Computed values

## third TS in the oxidation of the Al-P linkage of Al(OH)2(H2O)-PH2 (cluster model of AlP) by H2O2 in water, 3 further explicit waters, etchant at 1 mol/L, multistep oxidation; at this point: 2 H transfers
ωB97M-V/SMD//B3LYP-D4 results
Al-P Wiberg bond order (bond to the leaving group): 0.31
intrinsic atomic orbital charge on the central Al: 1.36 e
intrinsic atomic orbital charge on the leaving P: 0.18 e